r2SCAN predicts that C at the Σ9 (221)[1-10] symmetric tilt grain boundary in fcc Cu (interstitial, 5.21 solute atoms per nm²) has a minimum C-Cu distance of 2.02 Å, a d_min(C-C) of 2.53 Å, a Bader charge of the C solute of -0.89 e and a solute-induced expansion normal to the boundary (relative to the clean boundary) of 0.15 Å.

r²SCAN+rVV10 predicts that Mo-doped Janus 2H-MoSSe monolayer, Mo on the S sublattice, free-standing (remark: not checked against measurements) has a ΔE_f(D⁰) with bcc Mo and α-S reservoirs of 5.44 eV.

DD-r²SCAN gives a Ca_Si center in 4H-carborundum (quasi-cubic Si site, spin moment 1 μB in charge state -1 and 0 μB in charge state -2) (remark: from an extrapolated curve; such barriers missed their lab check, and real ones can be far lower) a classical hole capture barrier at charge -2 from the configuration coordinate diagram of 1.28 eV.

r²SCAN+rVV10 predicts that orthorhombic Pca2₁ HfO2 with Ce on 12.5% of cation sites, the dopants ordered in consecutive neighbouring cation planes perpendicular to the polar phase's b axis (fully relaxed Hf28Ce4O64 supercell) has an effective coordination number around Ce of 6.8, a mean interatomic distance from Ce to its bonded neighbors of 2.272 Å, an effective coordination number around Hf of 6.8, a mean interatomic distance from Hf to its bonded neighbors of 2.136 Å, an effective coordination number around O of 3.4 and a mean interatomic distance from O to its bonded neighbors of 2.147 Å.

r2SCAN gives an O atom (bonded to 3 In; 3.18 Å from the defect) at an O vacancy (charge +2; the missing O was bonded to 4 In; nearest metals In at 2.2 Å, In at 2.2 Å, In at 2.7 Å, In at 3.4 Å and In at 3.7 Å) in amorphous In-Ga-Zn oxide (In:Ga:Zn = 4:1:1) (remark: not checked against measurements; a learned potential made the glass; includes a lasting rearrangement of the glass; without the cell's charged background, about 0.2 eV higher per unit of positive charge; with the core hole its sign may differ) an O 1s XPS binding energy shift (initial-state approximation) referenced to the mean of all O sites in the defect-free film of 0.04 eV and a ΔE_B(O 1s, initial state) with respect to the same site in the defect-free cell of -0.04 eV.

ωB97M-V//ωB97X-D3(BJ) predicts that gaseous AlH(NMe2)2 (name: bis(dimethylamido)hydridoaluminium) (remark: not checked against measurements; the ion is at best metastable) has an electron affinity E(optimized neutral) − E(optimized anion) of -0.30 eV and an anion VDE of 0.66 eV.

r2SCAN predicts that N on Ga's site in wurtzite GaN (P63mc) (charge +1, C3v symmetry, local vibrational mode: the 3rd highest of 5, mostly of atoms other than the defect's N, in a phonon gap) (remark: its lab check passed, but had no case like this) has an ω_harm of 464 cm-1.

HISS predicts that an Ir_Ga center in indium gallium zinc oxide (P2/m) (ordered-cation model, N↑ − N↓ equivalent to 0 μB at q = +2 and 1 μB at q = +1) (remark: such values missed their lab check) has an E_em for electron capture at q = +2 (vertical, if radiative) of 0.92 eV, a vertical optical transition energy for electron ionization at q = +1 of 3.66 eV, a photon energy of vertical emission on hole capture at charge +1, if radiative of 0.38 eV and a vertical photoionisation energy for hole release from charge state +2 of 3.13 eV.

HSE06-D3(BJ)//r²SCAN+rVV10 gives a full inhibitor layer of hexanethiol (bound by HexSH + OH* → C6H13S* + H2O) on amorphous SiO2 with 4.1 OH per nm² (1.45 nm² cell, 3.4 molecules per nm²) (remark: r2SCAN+rVV10 missed its lab check on layers' densities and losses; one patch of a glass that a learned potential made; the full layer is unfavourable at 200 °C and 100 Pa; the slab has a lower form; this layer may not form) an average ΔE of reaction per molecule of 0.06 eV and a re-adsorption reaction energy of the least strongly bound molecule of 0.14 eV.

DD-PBE0 predicts that F on O's site in amorphous In-Ga oxide (In:Ga = 1:2) (Fermi level at the conduction band minimum, against ½F2 and ½O2) (remark: a learned potential made the glass; not checked against measurements; some sites trap no further electrons; some of its traps are shallow in r2SCAN, and may ionise in a larger cell) has a site-to-site standard deviation of the formation energy in charge state -1 of 0.67 eV.

r²SCAN-D4//PBE0-D3(BJ) gives the gas-phase reaction TeBr2 + NH3 → TeBr(NH2) + HBr (remark: not checked against measurements) a reaction enthalpy at 298 K of 56.1 kJ mol⁻¹.

B2GP-PLYP-D3(BJ)//ωB97X-D3(BJ) gives dissociative electron ionisation of isolated TiCl(OH)2 (products: TiCl(OH), OH⁺, 2 e⁻) (remark: not checked against measurements) a minimum energy thermochemically required for the reaction at 0 K of 17.96 eV.

HSE06 on HSE06+D3(BJ) geometries gives an O atom (bonded to 4 Al at 1.79 to 2.17 Å; 5.7 Å into the amorphous Al2O3 from the interface) in a stack of amorphous Al2O3 on SnO(001) (remark: one small model of the interface) a ground-state intrinsic atomic orbital (IAO) charge on the oxygen atom of -0.88 e.

LDA predicts that 3-layer WSe2 with AbA CaC AbA stacking (sites labeled bottom to top, uppercase for anions, carriers induced equally by top and bottom gates, Fermi-Dirac occupations at 300 K, frozen geometry) (remark: not checked against measurements) has a fraction of the 2DHG in layer 1 from the bottom at sheet density p_s = 0.3×10¹³ cm⁻² of 0.22, a fraction of the 2DHG in layer 2 from the bottom at sheet density p_s = 0.3×10¹³ cm⁻² of 0.56, a fraction of the 2DHG in layer 3 from the bottom at sheet density p_s = 0.3×10¹³ cm⁻² of 0.22, a proportion of carriers residing in layer 1 from the bottom for a total sheet electron density of 0.3×10¹³ cm⁻² of 0.23, a proportion of carriers residing in layer 2 from the bottom for a total sheet electron density of 0.3×10¹³ cm⁻² of 0.53 and a proportion of carriers residing in layer 3 from the bottom for a total sheet electron density of 0.3×10¹³ cm⁻² of 0.23.

r²SCAN+rVV10 gives benzaldehyde adsorbed on amorphous Si3N4 with 4.3 NH2 and 4.3 NH per nm² (coverage 0.86 per nm², reacted: its O on 1 Si, 1 of its C on 1 N, inserted into a surface bond, and in the surface 1 Si-N bond opened and 1 Si-N bond formed) (remark: not checked against measurements; one small patch, and a learned potential made the glass; the surface is metastable, as it has a lower form; other products may be lower) an E_ads for reactive adsorption from the gas phase (negative if exothermic) of -1.45 eV.

ωB97M-V//ωB97X-D3(BJ) gives the removal of one hydrogen atom from an isolated AlH(NH3) molecule to leave Al(NH3) (remark: not checked against measurements; a structure keeps a stray imaginary mode) a bond dissociation energy at 0 K of 3.15 eV.

r2SCAN gives a nearest-neighbor O_i–Li_i pair in elemental silicon (charge +1, Cs symmetry, local vibrational mode: the 2nd highest of 4) a mode KE fraction on one Si at 1.65 Å from defect O (higher of 2 values) of 0.44, a fraction of the mode's kinetic energy on a Si atom 1.65 Å from the defect's O atom (smaller fraction of 2 such atoms) of 0.39 and a proportion of the vibrational mode's kinetic energy localised on the lithium of the defect of 0.10.

HSE06 gives regular Si-Si bonding site near the interface of Si(001) with Si4O5N2 (0.1 Å into the amorphous Si4O5N2 from interface 2, total charge 0, reaction: Si-Si + HF → Si-F + H-Si) (remark: one path at one site in one model; the reactants have a lower arrangement; not checked against measurements) a barrier for the forward reaction of 1.56 eV and a reaction energy of 0.43 eV.

r²SCAN ΔSCF on HSE06 geometries gives an O atom (bonded to 2 Ga at 1.86 to 1.87 Å and 1 Zn at 2.00 Å; 3.6 Å into the amorphous InGa3Zn2O8 from the interface) in a stack of all-amorphous HfO2-on-InGa3Zn2O8 stack (remark: atoms' shifts narrowly missed their lab check; one small model of the interface) an O 1s chemical shift from the average binding energy in the bulk-like region of the amorphous InGa3Zn2O8 of 0.27 eV.

ωB97M-V//ωB97X-D3(BJ) gives the gas-phase dissociation TiCp(OH)3⁺ → Ti(OH)3⁺ + Cp (remark: not checked against measurements) a dissociation energy at 0 K of 1.96 eV.

r²SCAN+rVV10 gives the etch step CHF3(g) → CF2 (near the surface, with no covalent bond to it) + F (on 1 Hf) + H (on 1 O) (CHF3 breaking its C-F bond) on clean m-HfO2(-111) (1.31 nm² surface cell) (remark: not checked against measurements; a lower path may exist) a ΔE‡ relative to the adsorbed state of 1.12 eV, a relative energy of the transition state, with the separated reactants as zero of 0.36 eV, a reverse barrier of 0.15 eV and an overall activation energy, taken as the largest climb from any state to a later one of 1.12 eV.

r2SCAN predicts that an O vacancy near the Al2O3-on-Si(001) interface after F addition to the defect (0.2 Å into the amorphous Al2O3 from interface 1, the upper (001) face of Si against Al2O3) (remark: one site in one model; a metastable level in HSE06; the same calculation in HSE06 missed its lab check) has a thermodynamic transition level ε(0/-1) relative to the Si valence band maximum of 0.24 eV.

RPBE on rescaled rev-vdW-DF2 geometries gives Si in place of one Ir atom 2.2 Å below the stepped Ir(211) surface (remark: the same calculation in rev-vdW-DF2 missed its lab check on pure metals) a ΔE_sub (Si from Si(s), Ir to Ir(s)) of -0.79 eV and an energy of the impurity at this site relative to the same kind of site 4.6 Å deep (negative means more stable here) of -0.55 eV.

RPBE//r²SCAN+rVV10 gives the removal of one surface atom as GeBr(g) on 2×1-reconstructed Si0.5Ge0.5(100) surface, one H per dimer atom, after 6.5 H per square nanometre are replaced by Br (1.23 nm² surface cell) (remark: not checked against measurements; an upper bound; one random arrangement of the alloy) an E_rem, lowest value among the sites found, any ligands sourced from the surface of 3.58 eV.

optB88-vdW//rev-vdW-DF2 gives an adlayer of atomic O on Co/Si-terminated CoSi2(110) (1.21 nm² cell) (remark: not checked against measurements; the surface itself rearranges; lies above a mixture of thinner and denser layers in rev-vdW-DF2; may be far too high, as forms that rebuild the surface were set aside) an integral formation energy per adsorbate at 14.8 nm⁻², referred to gaseous O2 of -3.53 eV.

r2SCAN gives 4H-SiC (P63mc) with a substitutional N concentration of 3.0×10²¹/cm³ (6.25% of C lattice sites) (r2SCAN cell dimensions of the dopant-free crystal, periodic neutral dopants, k site 4-fold coordinated by Si, local point group 3m, spin-orbit effects excluded) (remark: the same calculation in HSE06 missed its lab check; another form is close in energy, and other methods may prefer it) a theoretical shift in band-gap energy when the undoped host is given as many electrons, balanced by a uniform positive background charge of -0.027 eV, an optical effective mass of the undoped host with the same number of electrons added in a jellium background of 0.508 m_e and a bare plasma energy of the jellium-doped host at the same electron density of 2.87 eV.

r²SCAN+rVV10 predicts that a SrRuO3/t-BaTiO3 (P4mm)/SrRuO3 (001) junction with RuO2-terminated electrodes at zero bias (short circuit) (21 cation planes thick, ending in BaO, cubic perovskite SrRuO3 strained to fit the film, abrupt single-domain model, planes counted from the interface that the polarization points away from) (remark: not checked against measurements) has an out-of-plane polar shift between the cation and anion sublattices at cation layer 13 of 0.08 Å, an out-of-plane polar shift between the cation and anion sublattices at cation layer 14 of 0.10 Å, an out-of-plane polar shift between the cation and anion sublattices at cation layer 15 of 0.08 Å, an out-of-plane polar shift between the cation and anion sublattices at cation layer 16 of 0.10 Å, an out-of-plane polar shift between the cation and anion sublattices at cation layer 17 of 0.08 Å and an out-of-plane polar shift between the cation and anion sublattices at cation layer 18 of 0.10 Å.

ωB97M-V//ωB97X-D3(BJ) gives the gas-phase dissociation ScCl2(NCO)⁺ → ScCl(NCO) + Cl⁺ (remark: not checked against measurements) a dissociation energy at 0 K of 7.56 eV.

rev-vdW-DF2 predicts that the band of the Ge-H stretch of GeH bonded to three Ge (one mode per cell) at the reacting site after the step Ge-H* + HfCl4 → Ge-HfCl3* + HCl on hydrogen-terminated germanium (100)-(2×1) with one hydrogen atom at each end of every dimer (cell area 1.3 nm²) (remark: the product may have lower forms) has a mean bond distance of the stretching bonds of 1.560 Å.

transition-state theory on RPBE with r²SCAN+rVV10's prefactor gives a lone Cu adatom on the Ge-alloyed Mo(110) surface, with Ge in 25% of top-layer sites (remark: not checked against measurements; the added element's arrangement is assumed) a rate constant k_hop(25 °C) per path, easiest direction of 26000 s⁻¹, a rate constant k_hop(100 °C) per path, easiest direction of 950000 s⁻¹, a rate constant k_hop(250 °C) per path, easiest direction of 5.8e+07 s⁻¹ and a rate constant k_hop(400 °C) per path, easiest direction of 5.7e+08 s⁻¹.

one-shot HSE06 on r²SCAN+rVV10 orbitals and geometries predicts that an M-phase (P21/c) Hf0.5Zr0.5O2 (-111) film with 10 layers of metal ions and vacuum on both sides (Hf and Zr ordered on alternating planes, unpassivated) (remark: this method missed its lab check; the k-mesh can miss a band edge) has a bulk-referenced ionization potential on the side with the higher vacuum level of 7.98 eV and a bulk-based ionization potential (IP) of the surface with lower E_vac of 7.93 eV.

PBE0-D3(BJ)/SMD//B3LYP-D4 predicts that the reaction in which H2PO4⁻ helps water split the Si–N bond of the silicon nitride model fragment Si(NH2)3-NH2 in an aqueous medium (3 additional explicit water molecules, 1 M etchant, associative pathway, not the lowest path found) (remark: this method missed its lab check; ωB97M-V's Si-N barriers are far below those from measured etch rates) has a Δ‡G at 25 °C (greatest increase from the reactants or any preceding local minimum) of 34.0 kJ mol⁻¹.